Computed values

PBEsol gives zinc atoms randomly occupying aluminum lattice sites in Al3Sc in Pm-3m (c = 2.9/100 per lattice site, or 4% relative to Al sites only) a shortest distance from Zn to the nearest Zn of 2.86 Å, a shortest distance from Zn to the nearest Sc of 2.87 Å, a shortest distance from Zn to the nearest Al of 2.83 Å, a shortest distance from Sc to the nearest Sc of 4.04 Å, a shortest distance from Sc to the nearest Al of 2.86 Å and a shortest distance from Al to the nearest Al of 2.84 Å.